Computed values

When monoclinic Bi4MnS7 (#12) is calculated with r2SCAN and PBEsol+U, the static dielectric constant ε0 is 103.0.
When monoclinic BaPTe3 (#14) is calculated with r2SCAN and r2SCAN+rVV10, the static dielectric constant ε0 is 11.7.
We ran DFT (r2SCAN) on cubic InTaF6 (#225) (remark: has imaginary modes) and found that its static dielectric constant ε0 is 9.1.
We ran DFT (r2SCAN) on tetragonal Y3Si6N11 (#100) and found that its static dielectric constant ε0 is 13.7.
When rhombohedral YRhF6 (#148) is calculated with DFT (r2SCAN), the static dielectric constant ε0 is 5.7.
When Cu2MgGeTe4 (I-42m) is calculated with r2SCAN and r2SCAN+rVV10, the static dielectric constant ε0 is 13.9.
We ran r2SCAN and r2SCAN+rVV10 on hexagonal W7MoSe16 (#187) and found that its static dielectric constant ε0 is 12.0.
We ran r2SCAN+U and HSE06 on monoclinic Ba3MgW2O9 (#5) and found that its static dielectric constant ε0 is 22.2.
We ran DFT (r2SCAN) on zircon-type ScVO4 and found that its static dielectric constant ε0 is 17.6.
We ran DFT (r2SCAN) on orthorhombic Cu3VTe2Se2 (#35) and found that its static dielectric constant ε0 is 9.6.
When tetragonal Ga4Sb3As (#121) is calculated with r2SCAN and r2SCAN+rVV10, the static dielectric constant ε0 is 15.9. Measurements on GaAs0.25Sb0.75 (alloy) find a static permittivity of 13.6 (film, 77 K, spectral thermal emittance).
We ran DFT (r2SCAN) on tetragonal Sr2TiO3F2 (#129) and found that its static dielectric constant ε0 is 17.9.
We ran DFT (r2SCAN) on RbLiCrO4 (P31c) and found that its static dielectric constant ε0 is 5.7.
When hexagonal La3CuSiS7 (#173) is calculated with DFT (r2SCAN), the static dielectric constant ε0 is 14.7.
We ran DFT (r2SCAN) on usovite (Ba2CaMgAl2F14) and found that its static dielectric constant ε0 is 8.9.
We ran r2SCAN+U and HSE06 on monoclinic SrMnHfN3 (#11) and found that its static dielectric constant ε0 is 31.7.
We ran DFT (r2SCAN) on tetragonal ZnTiN2 (#122) and found that its static dielectric constant ε0 is 14.5.
We ran r2SCAN and r2SCAN+rVV10 on orthorhombic Ba3AlS4Br (#62) and found that its static dielectric constant ε0 is 12.4.
When triclinic Mn2FeGaO6 (#1) is calculated with r2SCAN+U and HSE06, the static dielectric constant ε0 is 15.9.
We ran DFT (r2SCAN) on tetragonal Sn3O4 (#135) and found that its static dielectric constant ε0 is 13.0.
When Na2Cu3Ge4O12 (P-1) is calculated with r2SCAN and HSE06, the static dielectric constant ε0 is 8.9.
We ran DFT (r2SCAN) on tetragonal Zr2FePtBi2 (#122) and found that its static dielectric constant ε0 is 32.2.
When tetragonal Sr3Al2O6 (#139) is calculated with DFT (r2SCAN), the static dielectric constant ε0 is 12.3.
We ran r2SCAN+U and HSE06 on orthorhombic Mg2VO3 (#71) and found that its static dielectric constant ε0 is 9.3.
When orthorhombic CaGaO(BO3) (#37) is calculated with DFT (r2SCAN), the static dielectric constant ε0 is 6.7.
We ran DFT (r2SCAN) on CaAgInF6 (P42nm) and found that its static dielectric constant ε0 is 6.5.
When hexagonal BaSn3O4 (#190) is calculated with DFT (r2SCAN), the static dielectric constant ε0 is 12.7.
We ran r2SCAN+U and HSE06 on rhombohedral CoIrF6 (#148) and found that its static dielectric constant ε0 is 5.0.
We ran DFT (r2SCAN) on orthorhombic Mg3SeS2 (#71) and found that its static dielectric constant ε0 is 16.1.
We ran DFT (r2SCAN) on Ag2HgGeSeS3 (Cm) and found that its static dielectric constant ε0 is 14.8.
We ran r2SCAN and r2SCAN+rVV10 on monoclinic YCl3 (#12) and found that its static dielectric constant ε0 is 5.4.
When orthorhombic Y2Se3 (#70) is calculated with r2SCAN and r2SCAN+rVV10, the static dielectric constant ε0 is 14.7.